* carbon substituting for oxygen near the interface of amorphous SiO<sub>2</sub> on amorphous InGaZnO<sub>4</sub>, model 2, 2.0 Å into the amorphous InGaZnO4 from interface 1: HISS (remark: one site in one model; the glass itself may hold the carrier; includes a wider rearrangement of the stack; the same calculation in HSE06 missed its lab check) thermodynamic transition level ε(+1/0) relative to the valence band maximum of amorphous InGaZnO<sub>4</sub> 3.41 eV